First-principles data

CoNiTe4(010) slab (C2/m, monoclinic), t_film = 3.8 Å
functional: r2SCAN meta-GGA
workfunction: 4.4 eV

ScNiSi3(100) slab (Cmmm, orthorhombic), t_film = 3.8 Å
functional: r2SCAN meta-GGA
workfunction: 4.7 eV

Hf2NiGe2(001) slab (C2/m, monoclinic), t_film = 8.5 Å
functional: GAM
workfunction: 3.8 eV

ScMoO2(11-20) slab (R-3m, rhombohedral), t_film = 7.6 Å
functional: vdW-DF-cx
workfunction: 2.0 eV

FeAu4, film with its surfaces parallel to the (101) planes, ≈8-Å-thick layer, film plane {551} in the underlying cubic frame
functional: DFT-LDA
workfunction: 5.3 eV

Ni2CuAl3(110) slab (P4/mmm, tetragonal), t_film = 6.1 Å
functional: DFT-LDA
workfunction: 4.8 eV

FrGaP(100) slab (Immm, orthorhombic), t_film = 5.8 Å
functional: r2SCAN meta-GGA
workfunction: 2.7 eV

CaAu2GaAl, film with its surfaces parallel to the (100) planes, with a thickness of about 8 Å
functional: MS-B86bl
workfunction: 3.8 eV

Ag8As(100) slab (I4/mmm, tetragonal), t_film = 13.0 Å
functional: HSE06 hybrid DFT
workfunction: 4.0 eV

Ru2Co3, (001) film, about 13 Å thick ({110} on the underlying cubic axes), with Cu for the outermost Ru
functional: vdW-DF-C09
workfunction: 4.5 eV

RhSn4 (I41/acd), (001) surface, 17.4 Å film
functional: HISS
remark: doubtful
workfunction: 4.6 eV

MnAu3(0001) slab (P63/mmc, hexagonal), t_film = 7.0 Å
functional: DFT (PBEsol)
remark: not the ground state
workfunction: 4.9 eV